{"formula": "InGa₅P₆", "sg": "Pmm2", "case": "neutral phosphorus-on-gallium antisite (site 3 of 3), cell size N_atoms = 24", "xc": "TM", "remark": "doubtful", "net spin magnetic moment per cell [Bohr magnetons]": 0.113, "largest local magnetic moment (spin contribution) [Bohr magnetons]": 0.012}
{"formula": "L12 CrPt₃", "case": "(111) surface plane, 6.7 Å slab", "xc": "r2SCAN", "remark": "doubtful", "surface energy per unit area [J/m²]": 1.88}
{"formula": "Ba₄AsBr₅", "sg": "Immm", "xc": "PBEsol", "lowest optical-branch frequency at the BZ center (negative for an imaginary mode) [cm^-1]": 24.52}
{"formula": "YAuSi", "sg": "P6₃mc", "case": "(112̄0) surface plane, 8.5 Å slab", "xc": "r2SCAN", "remark": "doubtful", "electronic DOS in a window of about ±0.2 eV centered on the Fermi energy [states/eV per atom]": 0.244}